Calculated properties

tetragonal ordered Al0.8Ga0.2Sb (No. 82)
functional: PBEsol
remark: doubtful
electron band mass: 0.16 m₀

monoclinic Mo3SSe5 (No. 8)
functional: rev-vdW-DF2
remark: doubtful
electron band mass: 0.60 m₀

tetragonal Sr2CuGaO3S (No. 129)
functional: PBEsol
electron band mass: 0.26 m₀

triclinic Sc2Si4O11 (No. 2), -0.8% uniaxial strain parallel to [100]
functional: LDA
electron band mass: 1.84 m₀

hexagonal La3CuHfS7 (No. 173)
functional: GAM
remark: doubtful
electron band mass: 6.83 m₀

corundum-type In2O3 (No. 167), +0.75% [0001]/[1-100] shear strain
functional: r2SCAN
remark: doubtful: the differences between the cells may be largely numerical noise or rounding
electron band mass: 0.19 m₀
experiment: unstrained In2O3 (cubic, Ia-3): electron mass 0.3 m_e

tetragonal FrK2NbO4 (No. 121), +4.5% [110]/[001] shear strain
functional: HSE06
electron band mass: 0.51 m₀

monoclinic MgZn2Cl6 (No. 12)
functional: rVV10
electron band mass: 0.40 m₀

rhombohedral La2CoAlO6 (No. 148)
functional: PBEsol
electron band mass: 1.47 m₀

trigonal MgZn7S5Se3 (No. 156)
functional: PBEsol
electron band mass: 0.15 m₀

tetragonal zircon BiVO4 (No. 141), biaxial ε∥ = -2.4%, (001) plane
functional: r2SCAN
electron band mass: 1.07 m₀

orthorhombic PbSnS2 (No. 38)
functional: HSE06
electron band mass: 0.21 m₀

orthorhombic CaZn2O3 (No. 71)
functional: TASK
electron band mass: 0.35 m₀

orthorhombic In2AsPS6 (No. 59)
functional: optPBE-vdW
electron band mass: 1.13 m₀

Y2MnZrS6 (R3)
functional: LDA
electron band mass: 1.31 m₀

tetragonal Rb2MoOCl5 (No. 107), biaxial ε∥ = -1%, (110) plane
functional: LDA
remark: doubtful: the gap is so narrow that the bands may be inverted
electron band mass: 1.64 m₀

cubic YGaO3 (No. 221)
functional: PBEsol
electron band mass: 0.48 m₀

triclinic Cd2Mg4Se3S3 (No. 1)
functional: r2SCAN
electron band mass: 0.22 m₀

orthorhombic TlKS (No. 62)
functional: LDA
remark: doubtful: it relaxed to a cell whose proportions differ from the given one's by over 8%
electron band mass: 0.55 m₀

rhombohedral Mg2GaAl3O8 (No. 160)
functional: mBJ
electron band mass: 0.43 m₀

monoclinic Sc3BiTe5Se (No. 11)
functional: r2SCAN
electron band mass: 0.72 m₀

cubic He (No. 229)
functional: r2SCAN+D3(BJ)
remark: doubtful: two programs disagree under rVV10
electron band mass: 2.02 m₀

orthorhombic RuP4 (No. 20), in the unit cell of FeP4
functional: HSE12
electron band mass: 0.34 m₀

Li2TeBr6 (R-3)
functional: TM
remark: doubtful
electron band mass: 1.18 m₀

monoclinic Lu2AlNbO7 (No. 8)
functional: LAK
remark: doubtful
electron band mass: 2.81 m₀

tetragonal Rb2NbO3F (No. 107)
functional: vdW-DF2
remark: doubtful
electron band mass: 0.48 m₀

monoclinic C18H14N2S4 (No. 14)
functional: rVV10
electron band mass: 2.72 m₀

monoclinic Sn4H8N2S2 (No. 15), biaxial ε∥ = -2%, (001) plane
functional: r2SCAN+rVV10
electron band mass: 0.67 m₀

triclinic C6Al2Cl10N2S4 (No. 2), -2% uniaxial strain parallel to [001]
functional: r2SCAN+D4
remark: doubtful
electron band mass: 2.10 m₀

monoclinic GaAl7P2As6 (No. 6)
functional: r2SCAN
remark: doubtful
electron band mass: 0.33 m₀

triclinic C6H5FN2 (No. 2)
functional: r2SCAN+D4
remark: doubtful
electron band mass: 5.07 m₀

monoclinic Sc2InAlN4 (No. 8)
functional: PBEsol
electron band mass: 0.52 m₀